Calculated properties

rearranged form of bare monoclinic HfO2(001), then modified (O replaced by 2 Cl: 5.7 per nm²), recoil ejection of HfCl2 from the surface, kick along the outward normal to the group HfCl2 as a whole, which has 1 Hf-O and 2 Hf-Cl bonds to the surface and whose Hf lies 1.98 Å below the highest atom, 1.06 nm² cell at 0 K
functional: r²SCAN molecular dynamics
remark: not checked against measurements
outward translational energy of desorbed HfCl4 (estimated, 4.181 eV recoil): 0.24 eV
outward translational energy of desorbed HfCl4 (estimated, 4.411 eV recoil): 0.44 eV
outward translational energy of desorbed HfCl4 (estimated, 5.908 eV recoil): 1.60 eV
outward translational energy of desorbed HfCl4 (estimated, 9.846 eV recoil): 4.95 eV
outward translational energy of desorbed HfCl4 (estimated, 16.41 eV recoil): 9.89 eV